Calculations on Ru–PF3 bond cleavage in adsorbed Ru(PF3), giving Ru* + PF3*, on Ru(0001) with rev-vdW-DF2 (remark: this method puts whole depositions too far uphill; a bond is so stretched that an adsorbate may be little more than its pieces; a ligand is bound by another atom than usual) yield a ΔrE for separately adsorbed species of -0.04 eV.
Calculations on the reaction [C2H3O2]* + Ru(EtCp)(NC4H4) → EtCp* + [C2H3O2]Ru(NC4H4) (Ru(EtCp)(NC4H4) = (ethylcyclopentadienyl)(pyrrolyl)ruthenium) at a full inhibitor layer of acetic acid (bound by AcOH + OH* → C2H3O2* + H2O; 3.4 per nm²) on amorphous SiO2 with 4.1 OH per nm² (1.45 nm² cell) with r2SCAN+rVV10 (remark: not checked against measurements; one patch of a glass that a learned potential made; the slab has a lower form) yield an overall energy change of reaction from isolated reactants to isolated products of 2.71 eV.
With optB88-vdW//rev-vdW-DF2, we obtain for the elementary step CHCHC(CHC)CHCH* + O* → CHCHC(CHC)CHC* + OH* on Co(0001) (remark: not checked against measurements) a ΔrE for separately adsorbed species of 0.30 eV.
With rev-vdW-DF2//r2SCAN+rVV10, we obtain for the reaction O-H* + BCl3 → O-BCl2* + HCl (first ligand exchange) on hydroxylated (0001) surface of α-Al2O3 with a bridging OH density of 15.3 nm⁻² (1.37 nm² supercell) (remark: not checked against measurements; other bonds change too) a reaction energy after desorption of the gaseous product, relative to the separated reactants of -0.69 eV, an energy change from separated reactants to products still adsorbed on the surface of -1.33 eV and an E_des of the gaseous product of 0.64 eV.
Calculations on the elementary step CH3OH* + Cl* → CH3O* + HCl* on Ir(111) with rev-vdW-DF2 (remark: not checked against measurements) yield a ΔrE for separately adsorbed species of 1.33 eV.
Calculations on the surface reaction ZnF(ads) + H(ads) → Zn(ads) + HF(ads) on Rh(111) with RPBE//rev-vdW-DF2 (remark: this method puts whole depositions too far uphill) yield a ΔrE for separately adsorbed species of 0.79 eV.
Calculations on CH2NH* dissociation into CH2* + NH* on ScSi(010) with a mixed Sc/Si termination (c < a < b) with rev-vdW-DF2 (remark: not checked against measurements; the program warned about an electronic state) yield a ΔrE for separately adsorbed species of 0.01 eV.
Calculations on the surface reaction Ir(CH2CHCH2)2(CH2CHCH)_ads → Ir(CH2CHCH2)2_ads + CH2CHCH_ads at the Al/Ir-terminated (110) surface of IrAl with optB88-vdW//rev-vdW-DF2 (remark: this method puts whole depositions too far uphill; a bond is so stretched that an adsorbate may be little more than its pieces) yield a ΔrE for separately adsorbed species of 0.08 eV.
Calculations on the reaction Hf-O + CH3OH → Hf-OCH3 + H-O of one molecule with one Hf-O bond in glassy HfO2 (averaged over 3 representative bonds) with r2SCAN+rVV10 (remark: this method missed its lab check on reaction energies; a learned potential made the glass; the search is unsure in glasses with a metal; many such bonds gave no path; at some sites the attacked bond doesn't fully break) yield a ΔrE relative to the infinitely separated molecule and glass, negative if exoergic of 3.09 eV.
With r2SCAN+rVV10//rev-vdW-DF2, we obtain for the reaction AlBr* + H* → Al* + HBr* on Al-terminated Al3Ta(110) (remark: this method puts whole depositions too far uphill; the surface itself rearranges) a ΔrE for separately adsorbed species of 1.12 eV.
With r2SCAN+rVV10, we obtain for the reaction Si-N + H2O → Si-OH + H-N of one molecule with one Si-N bond in glassy Hf2Si2O5N2 (lowest-lying among such bonds considered) (remark: this method missed its lab check on reaction energies; a learned potential made the glass; the search is unsure in glasses with a metal) a ΔrE relative to the infinitely separated molecule and glass, negative if exoergic of -2.39 eV.
Calculations on the reaction CHOH* → CH* + OH* on Ni-terminated δ-Ni2Si(100) (axes b < a < c) with RPBE//rev-vdW-DF2 (remark: not checked against measurements) yield a ΔrE for separately adsorbed species of -0.49 eV.
With HSE06-D3(BJ)//r2SCAN+rVV10, we obtain for the reaction H* + H* → H2(g) (recombinative desorption) with one atom from each of two neighbouring top atoms that aren't dimerised (SiH-H and SiH-H) on hydrogen-terminated Si(001)-2×1 surface (2.36 nm² supercell) (remark: not checked against measurements) an energy of reaction to the separated products of 0.22 eV, a ΔEr to the adsorbed product state, prior to desorption of 0.17 eV and an E_des of the gaseous product of 0.06 eV.
With r2SCAN+rVV10//rev-vdW-DF2, we obtain for Cl atom transfer from adsorbed SiClF to the Si-terminated NiSi2(111) surface, leaving SiF* (remark: not checked against measurements) a ΔrE for separately adsorbed species of -0.13 eV.
Calculations on Al/Sc-terminated Al3Sc(111): Al(Me-amd)(CH3)* -> Al(CH3)* + Me-amd* (Me-amd: N,N'-dimethylacetamidinate) with rev-vdW-DF2 (remark: this method puts whole depositions too far uphill) yield a ΔrE for separately adsorbed species of 0.00 eV.
Calculations on the reaction BuCCH → C6H9* + H* (by C-H scission; BuCCH = 1-hexyne) on clean (110) facet of W (surface cell area 1.13 nm²) with RPBE//r2SCAN+rVV10 (remark: not checked against measurements) yield a reaction energy from the separated reactants to the adsorbed products of -3.21 eV.
With RPBE//rev-vdW-DF2, we obtain for the elementary step CH3CHC(O)CHCHCHCH* + O* → CH2CHC(O)CHCHCHCH* + OH* on Ni(111) (remark: not checked against measurements; close to its periodic image, so may depend on the cell's size) a ΔrE for separately adsorbed species of 0.19 eV.
With r2SCAN+rVV10, we obtain for the reaction Si-C + HF → Si-F + H-C of one molecule with one Si-C bond in amorphous SiOCN (hydrogen content 11 at.%, cell composition Si40O40N18C10H14) (scission of a representative 1.84 Å bond, with 1 O and 3 C around the attacked silicon and 2 H and 2 Si around the leaving carbon, whose other bonds lie 105°, 109° and 114° from it) (remark: this method missed its lab check on reaction energies; the glass is a bond-switching model) a ΔrE relative to the infinitely separated molecule and glass, negative if exoergic of -0.78 eV.
With optB88-vdW//rev-vdW-DF2, we obtain for the reaction Ti(CH3CH(CH3)O)3(NH2)* → Ti(CH3CH(CH3)O)3(NH)* + H* on N/Ti-terminated TiN(100) (remark: this method puts whole depositions too far uphill) a ΔrE for separately adsorbed species of 0.84 eV.
With r2SCAN+rVV10//rev-vdW-DF2, we obtain for the dissociation step *CCCCC → *CCCC + *C on the (110) facet of Mo (remark: not checked against measurements) a ΔrE for separately adsorbed species of -0.77 eV.
Calculations on the splitting of adsorbed SiH3Cl into adsorbed SiH2Cl and one hydrogen adatom on the silicon-terminated (210) face of TiSi (axis lengths b < c < a) with r2SCAN+rVV10//rev-vdW-DF2 (remark: not checked against measurements) yield a ΔrE for separately adsorbed species of 0.03 eV.
Calculations on the reaction of adsorbed Al(CH3)3F with adsorbed TiF3 to give adsorbed Al(CH3)2F and adsorbed Ti(CH3)F3 on Al-terminated γ-TiAl(110) with optB88-vdW//rev-vdW-DF2 (remark: this method puts whole depositions too far uphill) yield a ΔrE for separately adsorbed species of -0.91 eV.
Calculations on Ti(C2H5)Cl3(ads) → TiCl3(ads) + C2H5(ads) on Al3Ti(110) with Al termination with optB88-vdW//rev-vdW-DF2 (remark: this method puts whole depositions too far uphill) yield a ΔrE for separately adsorbed species of 0.32 eV.
Calculations on MoOI* → MoI* + O* on the Si-terminated tetragonal MoSi2(112) surface with rev-vdW-DF2 (remark: this method puts whole depositions too far uphill) yield a ΔrE for separately adsorbed species of -0.02 eV.